r2SCAN+rVV10 gives Hf4BTe5 [C2/m] a unscreened plasma energy of free electrons of 2.46 eV, a least unscreened plasma energy over polarisations of 1.57 eV, a lowest plasmon of 18.26 eV, a sunlight absorbed by an opaque piece of 58 %, a daylight through a 10 nm film of 44 % and a width of hyperbolic range of 0.00 eV. r²SCAN gives Mn3AlC [Pm-3m, cubic] a unscreened plasma energy of free electrons of 2.28 eV, a lowest plasmon of 16.17 eV, a sunlight absorbed by an opaque piece of 49 %, a daylight through a 10 nm film of 28 % and a mean interband ε2 from 800 to 2500 nm of 28. r2SCAN+rVV10 gives La6RhSe3S2 [C2/m, monoclinic] a unscreened plasma energy of free electrons of 2.36 eV, a least unscreened plasma energy over polarisations of 1.97 eV, a lowest plasmon of 11.60 eV, a sunlight absorbed by an opaque piece of 55 %, a daylight through a 10 nm film of 64 % and a width of hyperbolic range of 0.00 eV. r²SCAN predicts that SnGeP2 [Ima2, orthorhombic] has a unscreened plasma energy of free electrons of 7.05 eV, a least unscreened plasma energy over polarisations of 2.59 eV, a lowest plasmon of 17.29 eV, a sunlight absorbed by an opaque piece of 39 %, a daylight through a 10 nm film of 22 % and a width of hyperbolic range of 0.79 eV.